We ran DFT-LDA on Cu4YP2 (space group P4_2/mnm, No. 136) and found that its density of states within about 0.4 eV of the Fermi level is 0.259 states/eV per atom.

We ran SevenNet-l3i5 (machine-learned potential) on the point defect Pt_Co in CoZr6Si2 (space group P31m, No. 157) (1 out of 6) and found that its substitution energy is -1.18 eV.

We ran rev-vdW-DF2 on the point defect Nb_Ti (next to 8 Rh and 4 Ti) in AuRh2Ti3 (space group P4/mmm, No. 123) (1 out of 12) and found that its density of states within about 0.4 eV of the Fermi level is 1.207 states/eV per atom, its spin polarisation near the Fermi level is 3.13 % and its largest spin moment on one atom is 0.322 μB.

When the point defect P_Sn in SnIn2Te (space group I-42d, No. 122) (1 out of 8) is calculated with GGA-PBEsol, the computed gap between filled and empty levels is 0.000 eV.

When RuFe8Si15 (space group I4mm, No. 107) is calculated with HSE, the density of states within about 0.4 eV of the Fermi level is 0.181 states/eV per atom.

When PtCoFe2La2B4 (space group C222, No. 21) is calculated with HSE, the formation energy is -0.21 eV per atom.

We ran HSE06+D3(BJ) on a 2D slab of InSb2Te4 (space group R-3m, No. 166) (2 layers thick) and found that its computed band gap is 0.00 eV.

We ran optB86b-vdW on the point defect Si_Co× in CoIrLaSi2 (space group I-4m2, No. 119) (simulation box of 25 atoms) and found that its density of states within about 0.4 eV of the Fermi level is 0.559 states/eV per atom.

We ran HISS+SOC on MoZr2Ge2(100) surface (space group P4/mbm, No. 127) (10.2 Å thick) and found that its work function is 3.97 eV.

We ran r2SCAN+SOC on ZnPtSrBa (space group R3m, No. 160) (remark: doubtful: it includes the strain energy of another functional's geometry) and found that its formation energy is -0.61 eV per atom.

We ran GGA-PBEsol on PtMgAs (space group F-43m, No. 216) and found that its bulk modulus is 110 GPa.

We ran r2SCAN+D3(BJ) on a 2D slab of ordered Hf0.5Zr0.5S1.5Se0.5 (space group C2/m, No. 12) (2 layers thick) and found that its mean distance to the nearest neighbour is 2.566 Å, its height between the outermost atoms is 9.003 Å and its mean spacing of the layers is 6.074 Å.

When Ir2PtNiAl4 (space group P4mm) is calculated with GGA-PBEsol, the elastic constant C33 is 246.3 GPa, the elastic constant C44 is 117.9 GPa, the Poisson's ratio (Hill average) is 0.324, the longitudinal speed of sound in a polycrystal is 5.298 km/s, the transverse speed of sound in a polycrystal is 2.701 km/s and the elastic Debye temperature is 381.2 K.

When W3B2(101) surface (space group P4/mbm, No. 127) (9.7 Å thick) is calculated with GGA-PBEsol, the surface energy is 3.70 J/m².

We ran GGA-PBEsol on Sn2Au7PdSr4Ge6 (space group I-42m, No. 121) and found that its computed band gap is 0.00 eV.

When PbLaO2Cl(010) surface (space group P2_1/m, No. 11) (8.2 Å thick) is calculated with r²SCAN, the ionization potential is 5.17 eV.

We ran HSE on the point defect Vac_Fr× in NiFrBr3 (space group P6_3/mmc, No. 194) (simulation box of 30 atoms) and found that its computed widest gap near the Fermi level is 3.207 eV, its computed gap between filled and empty levels is 0.000 eV, its net spin moment of the cell is 11 μB and its largest spin moment on one atom is 1.602 μB.

We ran GGA-PBEsol on MnPd6In (space group P4/mmm) and found that its density of states within about 0.4 eV of the Fermi level is 0.850 states/eV per atom, its spin polarisation near the Fermi level is 7.57 % and its largest spin moment on one atom is 3.816 μB.

When Ag2Au8Cr(010) surface (space group P-1, No. 2) (9.8 Å thick) is calculated with HISS (remark: not the ground state), the work function is 4.81 eV.

When silicon monoselenide (space group C2/m, No. 12) is calculated with DFT-LDA (remark: doubtful: it relaxed to a cell whose proportions differ from the given one's by over 8%), the volume is 24.5 Å³ per atom.

When CoMn2V(110) surface (space group Fm-3m, No. 225) (6.0 Å thick) is calculated with DFT-LDA (remark: doubtful), the work function is 4.62 eV.

We ran optB86b-vdW on Sb substituting for Sc in Sc2C (space group P-3m1) (1 in 18) and found that its density of states within about 0.4 eV of the Fermi level is 0.795 states/eV per atom.

We ran MS2 on the point defect Bi_W in hP12-tungsten diboride (25% Bi substitution) and found that its density of states within about 0.4 eV of the Fermi level is 0.238 states/eV per atom.

When Mo4Ti(0001) surface (space group R-3m, No. 166) (18.1 Å thick) is calculated with HLE17 (remark: doubtful: the run may have ended in a false, metastable or unconverged electronic or spin state), the work function is 4.34 eV.